DFT results

Compound	Symmetry	Case	Theory	Formation energy [eV/atom]	experiment
TlFeCO4	P4/nmm, tetragonal	-	r2SCAN+U	-1.2	-
PaUOs4	F-43m	-	r²SCAN	-0.2	-
Y2Rh3Pt3B4	P6/mmm, hexagonal	-	r²SCAN	-0.7	-
SrLaCuMnO6	R3, rhombohedral	-	r2SCAN+U	-2.4	-
FePb2Sb	C2/m, monoclinic	-	r2SCAN+rVV10	0.0	-
TcSi	P213, cubic	-	r²SCAN	-0.5	-
La2CoSb3	P21/m	-	r2SCAN+rVV10	-1.0	-
Al3C2N	R-3m, rhombohedral	-	r²SCAN	-0.5	-
Li4Mg2CdNb2S9	C2/m, monoclinic	-	r²SCAN	-1.3	-
Mg3MnScN4	P21/c, monoclinic	-	r²SCAN	-1.1	-
Mn4Cu2Ga2N	I4/mmm	-	r²SCAN	-0.3	-
Zn2In2NbN5	P21, monoclinic	-	r²SCAN	-0.4	-
Gd2IrO5	Immm	-	r²SCAN	-2.5	-
Na5Y3Bi2O10	C2/m, monoclinic	-	r2SCAN+rVV10	-2.4	-
Be3Al2B3P3O18	P-62c, hexagonal	-	HSE06	-2.6	-
K4CdAsP	P21/m, monoclinic	-	r²SCAN	-0.5	-
Nb3Si2	P4/mbm, tetragonal	non-spin-polarized	r²SCAN	-0.7	-
Ti2FeN	P4/nmm, tetragonal	-	r²SCAN	-1.1	-
mullite-type Bi2Fe4O9	-	-	r2SCAN+U	-1.6	-
Zn2FeScO5	C2/m, monoclinic	-	r2SCAN+U	-2.3	-
NiCoSe4	Pnma, orthorhombic	-	r²SCAN	-0.3	-
manganese diboride	R-3m, rhombohedral	-	r²SCAN	-0.3	MnB2 (P6/mmm): formation enthalpy = -94.14 kJ/mol (298 K)
Nb2Mn3Si	P63/mmc, hexagonal	-	r²SCAN	-0.3	-
manganese molybdate	P-421m, tetragonal	-	r2SCAN+U	-2.0	MnMoO4 (C2/m): formation enthalpy = -284.8 kcal/mol, or -2.058 eV/atom (298 K, solution calorimetry)